Calculations on SiF3N(CH3)2(a) → N(CH3)2(a) + SiF3(a), CoSi2(110), Co/Si termination with optB88-vdW//rev-vdW-DF2 (remark: the same calculation in rev-vdW-DF2 missed its lab check; a lower path, on which other bonds change too, may exist) yield an activation energy from the adsorbed reactant of 0.76 eV and an Ea,app (from the gas-phase reactant) of 0.07 eV.
Calculations on Al(CH3)2Cl(a) → Al(CH3)2(a) + Cl(a) on the Al-terminated (10-11) face of Ni2Al3 with rev-vdW-DF2 (remark: this method missed its lab check) yield an activation energy from the adsorbed reactant of 0.26 eV and an Ea,app (from the gas-phase reactant) of -1.45 eV.
Calculations on the reaction Rh(CH2CHCH2)(CO)2* → Rh(CH2CHCH)(CO)2* + H* on Si-terminated MnP-type RhSi(011) (axes b < a < c) precovered with 3.8 N(CH3)2 per nm² (1.58 nm² cell) with rev-vdW-DF2 (remark: this method missed its lab check on clean surfaces' barriers) yield an activation energy from the adsorbed reactant of 1.83 eV, an Ea,app (from the gas-phase reactant) of -0.32 eV and a change in apparent activation energy relative to the clean surface, both measured from the gas phase of 1.12 eV.
Calculations on the reaction Hf(NH3)I4* → Hf(NH2)(HI)I3* on Hf/N-terminated HfN(100) with rev-vdW-DF2 (remark: this method missed its lab check) yield an activation energy from the adsorbed reactant of 1.54 eV.
Calculations on the reaction cyclo[CH(O)CHCH2CH2CHCH]* → chd* + O* on Rh(100) (chd: 1,3-cyclohexadiene) with RPBE//rev-vdW-DF2 yield an activation energy from the adsorbed reactant of 0.89 eV.
Calculations on the decomposition of SiF2N(CH3)2* into SiFN(CH3)2* and F* over Ni/Si-terminated NiSi(010) (lattice constants ordered b < a < c) with optB88-vdW//rev-vdW-DF2 (remark: the same calculation in rev-vdW-DF2 missed its lab check) yield an activation energy from the adsorbed reactant of 0.52 eV.
Calculations on the reaction Zr(CH3O)(MeCp)2(CH3)* → Zr(cyclo[C(CH2)CHCHCHCH])(CH3O)(MeCp)(CH3)* + H* on Si-terminated ZrSi2(021) (axes c < a < b) with optB88-vdW//rev-vdW-DF2 (remark: the same calculation in rev-vdW-DF2 missed its lab check) yield an activation energy from the adsorbed reactant of 1.46 eV and an Ea,app (from the gas-phase reactant) of -0.05 eV.
Calculations on the elementary step Co(CO)4* → Co(CO)3* + CO* on CoSi(100) (Co/Si termination) precovered with 12.8 H per nm² (1.17 nm² cell) with rev-vdW-DF2 (remark: this method missed its lab check on clean surfaces' barriers; the layer rearranges into a higher form than its reference, and a lower one may exist; it may split as it lands; further bonds break past the saddle) yield an activation energy from the adsorbed reactant of 0.32 eV.
With optB88-vdW//rev-vdW-DF2, we obtain for the reaction MoH2Cp2* → MoH2(Cp)* + (Cp)* on Mo(110) (remark: the same calculation in rev-vdW-DF2 missed its lab check; an adsorbate's ring lies on the surface, and has nearly left its metal; it probably has a faster way to split) an activation energy from the adsorbed reactant of 0.27 eV.
With optB88-vdW//rev-vdW-DF2, we obtain for the decomposition of adsorbed Mo(NH3)(PF3)4 to adsorbed Mo(NH3)(PF3)3 and PF3 over the Mo/N-terminated (001) surface of β-Mo2N (remark: the same calculation in rev-vdW-DF2 missed its lab check; only an estimate, as no saddle converged) an activation energy from the adsorbed reactant of 0.28 eV.
With RPBE//rev-vdW-DF2, we obtain for the bond-breaking step RuF5* → RuF4* + fluorine adatom on ruthenium (0001) with a preadsorbed CH3 density of 5.9 nm⁻² (1.02 nm² cell) an activation energy from the adsorbed reactant of 0.62 eV, an Ea,app (from the gas-phase reactant) of -1.68 eV and a change in apparent activation energy relative to the clean surface, both measured from the gas phase of 0.88 eV.
Calculations on the reaction cyclo[CH2CH2CH2CHCHCH]* → chd* + H* on Al/Ru-terminated RuAl(110) (chd: 1,3-cyclohexadiene) with optB88-vdW//rev-vdW-DF2 (remark: the same calculation in rev-vdW-DF2 missed its lab check) yield an activation energy from the adsorbed reactant of 0.24 eV.
Calculations on the reaction Ir(CH2CHCHCH2)(Cp)* → Ir(Cp)* + CH2CHCHCH2* on Ir(211) precovered with 7.7 O per nm² (1.82 nm² cell) with optB88-vdW//rev-vdW-DF2 (remark: the same calculation in rev-vdW-DF2 missed its lab check on clean surfaces' barriers) yield an activation energy from the adsorbed reactant of 0.75 eV, an Ea,app (from the gas-phase reactant) of -1.61 eV and a change in apparent activation energy relative to the clean surface, both measured from the gas phase of 2.51 eV.
With rev-vdW-DF2, we obtain for the reaction AlH3(N(CH3)3)* → AlH2(N(CH3)3)* + H* on Al-terminated θ-CuAl2(001) precovered with 2.2 hfac per nm² (1.83 nm² cell, hfac: hexafluoroacetylacetonate) (remark: this method missed its lab check on clean surfaces' barriers; the surface itself rearranges; the layer rearranges into a lower form than its reference; the layer has a lower arrangement that the search missed; counts from the reactant's rearranged layer; the top may be too high, as its layer is in a higher form than the reactant's; the search may have missed a lower arrangement of the layer) an activation energy from the adsorbed reactant of 0.53 eV.
With rev-vdW-DF2, we obtain for the reaction AlH2(Me-amd)* → AlH2* + Me-amd* on Al/Cu-terminated η2-CuAl(001) (axes b < c < a) (Me-amd: N,N'-dimethylacetamidinate) (remark: this method missed its lab check) an activation energy from the adsorbed reactant of 0.41 eV and an Ea,app (from the gas-phase reactant) of -1.96 eV.
Calculations on the reaction Mo(PF3)6* → Mo(PF3)5* + PF3* on Si-terminated tetragonal MoSi2(112) precovered with 3.6 I per nm² (1.65 nm² cell) with optB88-vdW//rev-vdW-DF2 (remark: the same calculation in rev-vdW-DF2 missed its lab check on clean surfaces' barriers; the surface itself rearranges; only an estimate, as no saddle converged) yield an activation energy from the adsorbed reactant of 2.79 eV, an Ea,app (from the gas-phase reactant) of 1.87 eV and a change in apparent activation energy relative to the clean surface, both measured from the gas phase of 1.36 eV.
Calculations on AlHCl2(ads) → AlHCl(ads) + Cl(ads) on Al-terminated D023-ZrAl3(110) with RPBE//rev-vdW-DF2 yield an activation energy from the adsorbed reactant of 0.25 eV and an Ea,app (from the gas-phase reactant) of -1.24 eV.
Calculations on the reaction AlH(Me-amd)* → Al(Me-amd)* + H* on Cu(111) (Me-amd: N,N'-dimethylacetamidinate) with rev-vdW-DF2 (remark: this method missed its lab check) yield an activation energy from the adsorbed reactant of 0.11 eV.
With r2SCAN+rVV10//rev-vdW-DF2, we obtain for the surface reaction SiF2CH3(a) → SiFCH3(a) + F(a) on the Si termination of HfSi(210) (unit cell axes b < c < a) (remark: the same calculation in rev-vdW-DF2 missed its lab check) an activation energy from the adsorbed reactant of 0.30 eV.
With optB88-vdW//rev-vdW-DF2, we obtain for the reaction Sc(MeCp)3* → Sc(MeCp)2* + (MeCp)* on Al/Sc-terminated Al3Sc(111) precovered with 3.4 C2H5 per nm² (2.03 nm² cell) (remark: the same calculation in rev-vdW-DF2 missed its lab check on clean surfaces' barriers; the surface itself rearranges; the layer rearranges into a higher form than its reference, and a lower one may exist; the barrier may be too high, as the path starts above the reactants' lowest state; only an estimate, as no saddle converged) an activation energy from the adsorbed reactant of 1.39 eV.
Calculations on Si2H6* → 2 SiH3* at the Si-terminated tetragonal WSi2(112) surface covered beforehand by 12.9 O per square nanometre (1.24 nm² cell) with r2SCAN+rVV10//rev-vdW-DF2 (remark: the same calculation in rev-vdW-DF2 missed its lab check on clean surfaces' barriers; the surface itself rearranges; may include a further rebuilding of the surface; only an estimate, as no saddle converged) yield an activation energy from the adsorbed reactant of 3.16 eV, an activation energy of the reverse reaction from the separately adsorbed products of 2.99 eV and an Ea,app (from the gas-phase reactant) of 2.50 eV.
Calculations on the reaction SiHCl3* → SiCl3* + H* on Si-terminated Mo3Si(110) precovered with 16.3 O per nm² (1.35 nm² cell) with rev-vdW-DF2 (remark: this method missed its lab check on clean surfaces' barriers; the surface itself rearranges; the layer rearranges into a lower form than its reference; counts from the reactant's rearranged layer; the top may be too high, as its layer is in a higher form than the reactant's; the search may have missed a lower arrangement of the layer; may include a further rebuilding of the surface; only an estimate, as no saddle converged) yield an activation energy from the adsorbed reactant of 1.21 eV.
With rev-vdW-DF2, we obtain for SiH3CH3* splitting into CH3* and SiH3* on the (111) facet of C54-TiSi2, Si-terminated, with 17.6 Ti per nm² preadsorbed (1.36 nm² cell) (remark: this method missed its lab check on clean surfaces' barriers; the program warned about an electronic state; an adsorbed state may be short-lived; it may split as it lands; the barrier may be far too high, as the path may not begin at the reactant's lowest pose; the path may rise further; only an estimate, as no saddle converged; further bonds break past the saddle) an activation energy from the adsorbed reactant of 1.73 eV.
With RPBE//rev-vdW-DF2, we obtain for the breakup of surface-bound CH3OH into an adsorbed CH3O fragment and one hydrogen adatom on the scandium/silicon-terminated (010) face of ScSi (c the shortest axis, b the longest) an activation energy from the adsorbed reactant of 0.55 eV and an Ea,app (from the gas-phase reactant) of 0.06 eV.
With rev-vdW-DF2, we obtain for the surface reaction SiH3Cl_ad → SiH2Cl_ad + H_ad on Si-terminated NbSi2(10-12) in the presence of 6.5 coadsorbed Br per nm² (1.53 nm² cell) (remark: this method missed its lab check on clean surfaces' barriers; the surface itself rearranges; the layer rearranges into a higher form than its reference, and a lower one may exist; getting through the layer probably has a higher barrier) an activation energy from the adsorbed reactant of 0.71 eV, an activation energy of the reverse reaction from the separately adsorbed products of 0.69 eV and an Ea,app (from the gas-phase reactant) of 0.42 eV.
With rev-vdW-DF2, we obtain for COOH(a) → CO2(a) + H(a) on the Al-terminated (100) face of NiAl (remark: this method missed its lab check) an activation energy from the adsorbed reactant of 0.75 eV.